Calculated properties

r2SCAN+rVV10 run on Y(0001)/Li₃PO₄(010) (lithiophosphate structure) (remark: this method failed its lab check) finished: work of separation = 0.78 J/m², work of adhesion (at most twice the metal's surface energy) = 0.78 J/m², contact angle = 111 degrees
r2SCAN+rVV10 run on R3̄m KErTe₂(0001)/Pnnm OsP₂(010) finished: work of separation = 0.36 J/m², shortest distance across = 3.22 Å, interface dipole = -2.82 eV
r2SCAN+rVV10 run on Pm3̄m SrTl(111)/R3̄ CrCl₃(0001) (remark: this method failed a lab check: work of separation) finished: work of separation = 1.06 J/m²
r2SCAN+rVV10 run on P3̄m1 Sc₂C(0001)/Fd3̄m YRh₂(111) finished: work of separation = 2.41 J/m², shortest distance across = 2.48 Å, contact potential = 0.59 eV
r2SCAN+rVV10 run on Cr(110) on B-ended ScB2(0001) (aluminium diboride structure) finished: work of separation = 5.91 J/m², work of adhesion (at most twice the metal's surface energy) = 5.91 J/m², contact angle = 28 degrees, spacing = 1.67 Å
r2SCAN+rVV10 run on C2/m CuAl(112̄)/R3̄m RbSmSe₂(101̄4) (remark: this method failed a lab check: work of separation) finished: work of separation = 0.84 J/m²
r2SCAN+rVV10 run on P63/mmc MoTe2(0001) on P-3m1 HfS2(0001) finished: work of separation = 0.34 J/m², shortest distance across = 3.78 Å, interface dipole = -0.49 eV
r2SCAN+rVV10 run on P2/c InTaO4(010) on R-3m Bi2Se3(0001) finished: work of separation = 0.36 J/m², shortest distance across = 2.96 Å, interface dipole = 0.37 eV
r2SCAN+rVV10 run on F-43m ZnS(110) on I41/amd HfSiO4(101) finished: work of separation = 0.98 J/m², shortest distance across = 2.02 Å, interface dipole = 1.73 eV
r2SCAN+rVV10 run on Fm3̄m SrF₂(110)/F4̄3m InP(110) finished: work of separation = 0.76 J/m², shortest distance across = 2.24 Å, interface dipole = -2.03 eV
r2SCAN+rVV10 run on P4₁2₁2 TeO₂(110)/R3̄m MgAl₂Se₄(0001) finished: work of separation = 0.17 J/m², shortest distance across = 3.47 Å, interface dipole = 0.02 eV
r2SCAN+rVV10 run on Fd3̄m SrPd₂(110)/F4̄3m GaN(110) (remark: this method failed a lab check: work of separation) finished: work of separation = 2.09 J/m²
r2SCAN+rVV10 run on F-43m GaSb(110) on Pnnm InS(010) finished: work of separation = 0.86 J/m², shortest distance across = 2.34 Å, interface dipole = -1.14 eV
r2SCAN+rVV10 run on Cmcm LaRh(010)/P2₁/c MoO₂(010) finished: work of separation = 1.84 J/m², shortest distance across = 2.10 Å, contact potential = -3.31 eV
r2SCAN+rVV10 run on Pnma SrCaGe(100)/Ibam Ba₂ZnAs₂(010) finished: work of separation = 0.96 J/m², shortest distance across = 2.99 Å, interface dipole = 0.02 eV
r2SCAN+rVV10 run on I4₁md NbAs(101)/Fm3̄m HfO₂(111) (remark: this method failed a lab check: work of separation) finished: work of separation = 1.37 J/m²
r2SCAN+rVV10 run on R3̄m Sr₃P₂O₈(0001)/Cmc2₁ Al₄CO₄(110) finished: work of separation = 1.05 J/m², shortest distance across = 1.87 Å, interface dipole = -4.91 eV
r2SCAN+rVV10 run on P63/mmc InSe(0001) on I41/amd TaBO4(110) finished: work of separation = 0.21 J/m², shortest distance across = 3.21 Å, interface dipole = 0.12 eV
r2SCAN+rVV10 run on Ir(001) on Ta2O5(110) (B-type pentoxide structure) (remark: this method failed a lab check: a work of adhesion's change between two substrates) finished: work of separation = 1.44 J/m², work of adhesion (at most twice the metal's surface energy) = 1.44 J/m², contact angle = 127 degrees
r2SCAN+rVV10 run on Fm3̄m CaTe(100)/I4̄2m Cu₂HgSiTe₄(001) finished: work of separation = 0.62 J/m², shortest distance across = 2.77 Å, interface dipole = -0.60 eV
r2SCAN+rVV10 run on I4₁/amd MoB(001)/P4₂/mnm MgF₂(100) (remark: this method failed a lab check: work of separation) finished: work of separation = 0.77 J/m²
r2SCAN+rVV10 run on F4̄3m BN(100)/P4/nmm LaSF(001) finished: work of separation = 0.64 J/m², shortest distance across = 2.00 Å, interface dipole = -0.02 eV
r2SCAN+rVV10 run on R-3m HgIn(01-12) on I-42m Cu2CdSnTe4(103) (remark: this method failed a lab check: work of separation) finished: work of separation = 0.73 J/m²
r2SCAN+rVV10 run on Cmcm Y₃Ge₄(001)/R3̄m KErTe₂(0001) (remark: this method failed a lab check: work of separation) finished: work of separation = 0.32 J/m²